First-principles data

Boltzmann equation in r2SCAN+rVV10 predicts that La2SnTe (C2/c) (remark: without scattering by electrons; metallic, and in good metals electrons carry most of the heat; the lattice part leaves out scattering by electrons, so may be too high) has a ratio of the best direction's lattice thermal conductivity to the worst's at 300 K by the Boltzmann equation in r2SCAN of 1.17, a lattice thermal conductivity in its worst direction at 300 K by the Boltzmann equation in r2SCAN of 14.61 W/(m K) and a mean lattice thermal conductivity at 300 K by the Boltzmann equation in r2SCAN of 16.07 W/(m K). Boltzmann equation in r2SCAN gives SrGeN (P4/nmm) (remark: without scattering by electrons; metallic, and in good metals electrons carry most of the heat; the lattice part leaves out scattering by electrons, so may be too high) a ratio of the best direction's lattice thermal conductivity to the worst's at 300 K by the Boltzmann equation in r2SCAN of 1.11, a lattice thermal conductivity in r2SCAN at 300 K in the worst direction of 3.90 W/(m K) and a mean lattice thermal conductivity at 300 K by the Boltzmann equation in r2SCAN of 4.05 W/(m K). Boltzmann equation in r2SCAN predicts that Gd5Y3O12 (I212121) (remark: without scattering by spins) has a ratio of the best direction's lattice thermal conductivity to the worst's at 300 K by the Boltzmann equation in r2SCAN of 1.04, a lattice thermal conductivity in its worst direction at 300 K by the Boltzmann equation in r2SCAN of 9.54 W/(m K) and a mean lattice thermal conductivity at 300 K by the Boltzmann equation in r2SCAN of 9.76 W/(m K). Boltzmann equation in r2SCAN gives La3FeO6 (Cmc21) (remark: without scattering by spins) a ratio of the best direction's lattice thermal conductivity to the worst's at 300 K by the Boltzmann equation in r2SCAN of 1.61, a lattice thermal conductivity in its worst direction at 300 K by the Boltzmann equation in r2SCAN of 2.47 W/(m K) and a mean lattice thermal conductivity in r2SCAN at 300 K of 3.14 W/(m K).